Crystal & Symmetry & System & Method & Volume [Å³ per atom] \\
\hline
SnSTe & P6$_3$mc, no. 186 & - & rVV10 & 28 \\
Cu$_2$SiSe$_3$ & Imm2, no. 44 & pressure: 0.5 GPa & HSE06 hybrid DFT & 21 \\
RuIn$_3$ & P4$_2$/mnm, no. 136 & ε_[110] = +2.4%, uniaxial & rMS-RPBEl & 23 \\
Cd2Zn3Se3TeS & Cm & - & DFT (PBEsol) & 25 \\
CaZn$_4$Si$_3$ & P4/mmm, no. 123 & - & r2SCAN+SOC & 17 \\
WGe & P213 & -1.5% uniaxial strain along [111] & r2SCAN meta-GGA & 15 \\
antiperovskite La$_3$InO & - & ε_[110] = +0.75%, uniaxial & DFT (PBEsol) & 25 \\
ordered Mg$_{0.8}$Zn$_{0.2}$Se & R3m, no. 160 & - & SevenNet-l3i5 (machine-learned potential) & 26 \\
In$_4$GaP$_4$Bi & Imm2, no. 44 & - & DFT-LDA & 26 \\
KZn2Cd2As3 & R-3m & - & DFT (PBEsol) & 24 \\
ordered Mg$_{0.5}$Cd$_{2.5}$Zn$_2$Sn & I4/mmm, no. 139 & - & r2SCAN+rVV10 & 20 \\
ordered Ge$_{0.25}$Sn$_{0.125}$Si$_{0.625}$ & Cm, no. 8 & - & r2SCAN meta-GGA & 24 \\